amorphous Ta2O5 with one added Ag atom, defect charge +1, EF at mid-gap, mean over cells (lowest-energy site in each); DD-PBE0 on r2SCAN geometries (remark: not checked against measurements; a learned potential made the glass; the glass settled further in some cells); incorporation energy relative to an isolated Ag atom -2.30 eV
RhAl (Pm-3m, No. 221), point defect Mo_Al; optB86b-vdW on r2SCAN geometries (remark: not checked against measurements); Mo impurity formation energy, referenced to bulk Mo and bulk Al 3.60 eV
amorphous La2Si2O7, one Ar atom, at one cell's lowest site, centred 2.51 Å from the nearest atom of the undisturbed glass, closest contact Ar to O 2.65 Å; PBE0-D3(BJ) on r2SCAN+rVV10 geometries (remark: not checked against measurements; a learned potential made the glass); binding energy of the dissolved species in the host (free gas as zero, negative if bound) 0.66 eV
Mo2N (I4_1/amd, No. 141), vanadium-on-molybdenum substitution; PBEsol on r2SCAN geometries (remark: not checked against measurements; the host's order may not be its lowest; the perfect host can distort, which makes this less sure); V impurity formation energy, referenced to bulk V and bulk Mo -1.05 eV